DFT results

crystal	space group	case	theory	remark	result
α-cristobalite SiO2	-	+3.38% [110]/[001] shear strain	PET-OMat-S+D3(BJ) (machine-learned potential)	-	E_strain 3.466 meV/atom; shearing stress 2.348 GPa
Cr3P	I-42m	-3% biaxial strain in the (110) plane	PBE	doubtful	E_strain 33.05 meV/atom
PdCo3Si4	#146	+1% [0001] uniaxial strain	SevenNet-l3i5 (machine-learned potential)	-	E_strain 0.521 meV/atom; uniaxial stress σ (positive in tension) 1.421 GPa
SnPbSSe	#25	+3% [010]/[100] shear strain	PBE	-	E_strain 1.280 meV/atom; shearing stress 0.485 GPa
AlInN2	#156	-2% (0001) biaxial strain	LDA	-	E_strain 10.77 meV/atom; ⟨σ∥⟩ (tension positive) -7.025 GPa
Al3Pd5	#55	-3% (010) biaxial strain	MEAM (force field)	-	E_strain 24.25 meV/atom; ⟨σ∥⟩ (tension positive) -9.713 GPa
Ti2ZrPb3O9	#25	+1% (001) biaxial strain	PBEsol	-	E_strain 1.417 meV/atom; ⟨σ∥⟩ (tension positive) 1.748 GPa
CsKH6SnO6	#146	+3% (0001) biaxial strain	PBE	-	E_strain 0.626 meV/atom; ⟨σ∥⟩ (tension positive) 0.419 GPa
Al2NiCo	#10	+0.75% (010) biaxial strain	MACE-MPA-0 (machine-learned potential)	-	E_strain 1.187 meV/atom; ⟨σ∥⟩ (tension positive) 2.043 GPa
LiC	Immm	-1.2% biaxial strain in the (001) plane	PBE+D3	-	E_strain 1.425 meV/atom; ⟨σ∥⟩ (tension positive) -1.588 GPa
cinnabar (HgS)	-	-1.5% (10-10) biaxial strain	PET-MAD-S 1.6+D3(BJ) (machine-learned potential)	-	E_strain 1.524 meV/atom; ⟨σ∥⟩ (tension positive) -0.778 GPa
RuCoPdNi	Pmmm	+3% biaxial strain in the (001) plane, other dimensions held	PBE	doubtful	E_strain 27.11 meV/atom
ZrHf2SiO8	#119	+0.75% (001) biaxial strain	PBEsol	-	E_strain 1.372 meV/atom; ⟨σ∥⟩ (tension positive) 2.639 GPa
rock-salt GeTe	-	-1.5% (001) biaxial strain	PBE	doubtful	E_strain 5.921 meV/atom
Ni2GeSi	#25	+1.6% [001] uniaxial strain	MACE-MPA-0 (machine-learned potential)	-	E_strain 2.763 meV/atom; uniaxial stress σ (positive in tension) 4.346 GPa
InP3O9	Cc	-1% biaxial strain in the (001) plane	PET-OMAD-S+D3(BJ) (machine-learned potential)	-	E_strain 0.962 meV/atom; ⟨σ∥⟩ (tension positive) -1.182 GPa
TaNbP2	Imm2	-1% biaxial strain in the (010) plane	PBEsol	-	E_strain 3.432 meV/atom; ⟨σ∥⟩ (tension positive) -3.399 GPa
Zn2Cd4SSe5	#156	-0.5% (0001) biaxial strain	MACE-MPA-0 (machine-learned potential)	-	E_strain 0.359 meV/atom; ⟨σ∥⟩ (tension positive) -0.425 GPa
Co2Ir	#156	ε = +1% along [1-100], all other strain components zero	MACE-MPA-0 (machine-learned potential)	-	E_strain 1.865 meV/atom; uniaxial stress σ (positive in tension) 4.732 GPa
CoMnV2O7	C2	+3% uniaxial strain along [010], other dimensions held	MACE-MPA-0 (machine-learned potential)	-	E_strain 4.928 meV/atom; uniaxial stress σ (positive in tension) 4.043 GPa
Al2B3N5	Cm	-4.5% biaxial strain in the (001) plane, other dimensions held	PET-OMat-S (machine-learned potential)	-	E_strain 65.95 meV/atom; ⟨σ∥⟩ (tension positive) -29.16 GPa
Ba4Bi3	I-43d	+1.5% biaxial strain in the (111) plane, other dimensions held	CHGNet 0.3.0 (machine-learned potential)	-	E_strain 2.432 meV/atom; ⟨σ∥⟩ (tension positive) 0.547 GPa
GeSi7	R3m	+0.8% biaxial strain in the (0001) plane	Tersoff (force field)	-	E_strain 1.794 meV/atom; ⟨σ∥⟩ (tension positive) 1.697 GPa
Hf4CN3	#12	-1.5% (001) biaxial strain	PBE	doubtful	E_strain 9.521 meV/atom
Ta2SrBa3O9	#164	-1.5% (0001) biaxial strain	MACE-MPA-0 (machine-learned potential)	-	E_strain 4.208 meV/atom; ⟨σ∥⟩ (tension positive) -2.857 GPa
TiZrSr2O6	#87	+1.8% [100]/[001] shear strain	PBEsol	-	E_strain 0.510 meV/atom; shearing stress 1.198 GPa
V2ZrHfSi2Ge2	#25	-0.75% [001] uniaxial strain	PET-OMAD-S (machine-learned potential)	-	E_strain 0.276 meV/atom; uniaxial stress σ (positive in tension) -0.759 GPa
Ga6PdCe	#123	-2% (100) biaxial strain	r²SCAN	-	E_strain 7.210 meV/atom; ⟨σ∥⟩ (tension positive) -3.082 GPa
Hf2PbSrO6	#38	-1.6% [010] uniaxial strain	PET-OMat-S+D3(BJ) (machine-learned potential)	-	E_strain 2.780 meV/atom; uniaxial stress σ (positive in tension) -4.010 GPa
Ni2Fe3	#123	-1% (001) biaxial strain	EAM (force field)	doubtful: it relaxed to a cell whose proportions differ from the given one's by over 8%	E_strain 0.736 meV/atom; ⟨σ∥⟩ (tension positive) -1.133 GPa
AlGaO3	#148	under biaxial strain of +1.6% in the (0001) plane, other dimensions fixed	PBE	-	E_strain 7.948 meV/atom; ⟨σ∥⟩ (tension positive) 8.200 GPa
CoFe7	#229	-1% (001) biaxial strain	EAM (force field)	-	E_strain 1.361 meV/atom; ⟨σ∥⟩ (tension positive) -1.856 GPa